First-principles data

PBEsol ΔSCF on r2SCAN+rVV10 geometries predicts that a surface Si atom (bonded to 4 O, and to O of the adsorbate; 1.5 Å below the adsorbate-free surface's top heavy atom) beside intact adsorbed MeCHO on dehydrated amorphous SiO2 with strained, exposed Si sites and 1.4 free OH/nm² (surface coverage 0.69 nm⁻²) (remark: its lab check passed, but had no case like this; one small patch, and a learned potential made the glass; the surface is metastable, as it has a lower form; at best metastable, as a reacted form is lower) has a Si 2p3/2 core ionization energy (relative to the vacuum level of the surface with no adsorbate, calibrated using one experimental peak) of 109.29 eV and a XPS chemical shift of Si 2p3/2 from the substrate component of 0.72 eV. r2SCAN ΔSCF on r2SCAN+rVV10 geometries predicts that a surface Si atom (bonded to 3 Si, and to S of the adsorbate; 0.4 Å below the adsorbate-free surface's top heavy atom) beside reacted SF6 (split into F3S (on Si) and 3 × F (on Si)) on bare Si(100), with buckled dimers (p(2×2)) (coverage 0.85 per nm²) (remark: its lab check passed, but had no case like this; other products may be lower) has a Si 2p3/2 core ionization energy (relative to the vacuum level of the surface with no adsorbate, calibrated using one experimental peak) of 104.92 eV, a XPS chemical shift of Si 2p3/2 from the substrate component of 0.68 eV, an initial-state contribution to the Si 2p3/2 core-level shift relative to the substrate peak of 0.52 eV and a relaxation contribution to the Si 2p3/2 chemical shift with respect to the substrate peak of 0.16 eV. r2SCAN ΔSCF on r2SCAN+rVV10 geometries predicts that a surface Si atom (bonded to 4 Ni and Si, and to O of the adsorbate; level with the adsorbate-free surface's top heavy atom) beside reacted WOCl4 (split into Cl3OW (on Ni and Si) and Cl (on Si)) on bare NiSi(010), in the setting Pnma, whose b is the shortest axis (coverage 0.89 per nm²) (remark: its lab check passed, but had no case like this; the thin slab distorts; the surface is metastable, as it has a lower form; other products may be lower) has a binding energy of the Si 2p3/2 photoemission line (zero at the Fermi level, calibrated using one measured line) of 99.87 eV, a XPS chemical shift of Si 2p3/2 from the substrate component of 0.31 eV, an initial-state contribution to the Si 2p3/2 core-level shift relative to the substrate peak of 0.11 eV and a relaxation contribution to the Si 2p3/2 chemical shift with respect to the substrate peak of 0.20 eV.